Calculations on the band of the Si-O stretch of OH bonded to Si (mixed with the bend of OH bonded to Si; motion of the slab's own bonds; the lower in wavenumber of 2 such; one mode per cell) at the reacting site after the step O-MoCl4* + N2H4 → O-MoCl3(NHNH2)* + HCl (earlier: MoCl5 binds at O-H and loses Cl as HCl) on α-cristobalite SiO2(101) with 4.9 single silanols per nm² (1.6 nm² cell) with r2SCAN+rVV10 (remark: such values missed their lab check in r2SCAN+rVV10; the product may have lower forms) yield a ν̃_harm of 930 cm⁻¹.